Sr2NbO4 (I4/mmm) by HSE06 hybrid DFT → atomic volume 14.4 A^3/atom
C7H3F2P (P21/m) by GW (G₀W₀@r2SCAN) → calculated Eg 4.80 eV
Sc3VC2P2 (P-3m1) by DFT (PBEsol) → N(E) within ~0.4 eV of EF 0.422 states/eV per atom
Au2Ni7 (P-62m) by DFT (PBEsol) → compression modulus 196 GPa